When the Co-Cu compound Co₅Cu (#6) is calculated with PBEsol (remark: doubtful: it relaxed to a cell whose proportions differ from the given one's by over 8%), the reflectance at 589 nm is 71.73 %, the refractive index at 589 nm is 3.000, the extinction coefficient at 589 nm is 5.143, the refractive index at 193 nm is 1.406 and the extinction coefficient at 193 nm is 2.091.
We ran PBEsol on a neutral Ca-on-Mg antisite in Ca2Mg6Y (P6/mmm) (27-atom cell) and found that its density of states within about 0.4 eV of the Fermi level is 0.861 states/eV per atom.
When the (112̄0) surface of CaAuAs (calcium gold arsenide) (#186) (d_slab = 6.6 Å) is calculated with LDA, the electron affinity is 3.70 eV.
When a Mo dopant on a Re site (site 2 of 3) in Cs₄Re₆Se₁₃ (cesium rhenium selenide) (#15) (1 out of 12) is calculated with r2SCAN, the lattice constant a is 10.57 Å, the lattice constant b is 17.92 Å, the lattice constant c is 14.35 Å, the mean distance from the doped site to its 9 nearest neighbours is 2.615 Å and the change in volume per atom is 0.365 %.
We ran PET-MAD-S 1.6 (machine-learned potential) on a neutral Hf-on-Cu antisite (12-fold site) in Hf₃Cu₄Si₂ (hafnium copper silicide) (#189) (27-atom supercell, elemental reference states) and found that its formation energy is 1.07 eV.
When a thin film exposing the (0001) face of Mn-Ir-Al compound MnIr₂Al₄ (~13 Å thick, indexed on the ordered crystal's axes, outermost Al replaced by Ga) is calculated with HSE06, the density of states within about 0.2 eV of the Fermi level is 0.303 states/eV per atom, the spin polarisation near the Fermi level is -41.32 % and the largest spin moment on one atom is 3.892 μB.
When Sn substituting for Ga (site 1 of 4) in Ga4PSb3 (R3m) (1 in 16) is calculated with PBEsol, the density of states within about 0.4 eV of the Fermi level is 0.147 states/eV per atom.
When a neutral N vacancy defect (next to 4 In, 1 Sc and 1 Y) in YScIn₂N₄ (yttrium scandium indium nitride) (#139) (32-atom supercell, elemental reference states) is calculated with SevenNet-l3i5 (machine-learned potential), the formation energy is 1.11 eV.
We ran HSE06 on Cd₂Al₃InO₈ (cadmium aluminum indium oxide) (#166) and found that its shear modulus (Hill average) is 72.26 GPa, its Young's modulus (Hill average) is 190.8 GPa, its energy of mixing from CdIn2O4 and CdAl2O4 in the Fd-3m structure is 21.92 meV/atom, its Poisson's ratio (Hill average) is 0.320, its longitudinal speed of sound in a polycrystal is 6.860 km/s and its transverse speed of sound in a polycrystal is 3.528 km/s.
We ran r2SCAN+SOC on a Hf dopant on a Sr site in Ba-Sr-In compound Ba₃Sr₂In₄ (#164) (1 out of 8) (remark: doubtful: it includes the strain energy of another functional's geometry) and found that its substitution energy is 1.85 eV.
We ran PBEsol on TlPb5Sn2S4Se4 (P-1) (far pair) and found that its interaction energy of the pair (negative for attraction) is 0.046 eV.
We ran PBEsol on Rb₂NiS₂ (rubidium nickel sulfide) (#71) and found that its formation energy is -0.86 eV/atom.
When the (010) surface of RaMg₂S₃ (radium magnesium sulfide) (#71) (d_slab = 13.0 Å) is calculated with HLE16, the ionization potential is 5.71 eV.
When Ga₅N₂P₂As (#44) is calculated with r2SCAN+SOC (remark: doubtful: it includes the strain energy of another functional's geometry), the formation energy is -0.34 eV/atom.
We ran r2SCAN-L on Ti2Sn (P63/mmc) (remark: doubtful: it includes the strain energy of another functional's geometry) and found that its formation energy is -0.31 eV/atom.
When the (110) surface of V-Cr-Mn compound V₄CrMn₃ (#123) (d_slab = 10.1 Å) is calculated with GAM (remark: doubtful: it includes the strain energy of another functional's geometry), the surface energy is 3.65 J/m2.
We ran r2SCAN0 on a Cl dopant on a Br site (3-fold site) in Li₂CaBr₄ (lithium calcium bromide) (#12) (1 out of 20) and found that its calculated widest gap near the Fermi level is 7.074 eV and its calculated gap between filled and empty levels is 7.074 eV.
We ran r2SCAN on a Sr dopant on a La site in zircon-type lanthanum vanadate (1 out of 6) and found that its net spin moment of the cell is 1 μB and its largest spin moment on one atom is 0.072 μB.
We ran SevenNet-l3i5 (machine-learned potential) on the (001) surface of Ag3Sn4 (C2/m) (16.6 Å film) and found that its surface energy is 0.48 J/m2.
We ran PBEsol on a Cd dopant on a Ge site in Y₅Ge₃ (yttrium germanide) (#193) (1 out of 12) and found that its substitution energy is 2.13 eV.
When Cd₂Zn₄S₂TeSe₃ (#8) is calculated with HSE06, the energy of mixing from CdZn2STe2 and CdZn2SSe2 in the P3m1 structure is 5.138 meV/atom.
We ran PBEsol on the (10-10) surface of La2Rh3Ge (P63/mmc) (4.9 Å film) and found that its surface energy is 1.42 J/m2.
We ran GW (G₀W₀@PBE) on AgVF₆ (silver vanadium fluoride) (#148) and found that its calculated widest gap near the Fermi level is 2.815 eV and its calculated gap between filled and empty levels is 2.815 eV.
When Sn substituting for Co (site 1 of 2) in Co2Si (Pnma) (1 in 16) is calculated with MACE-MPA-0 (machine-learned potential), the substitution energy is 2.17 eV.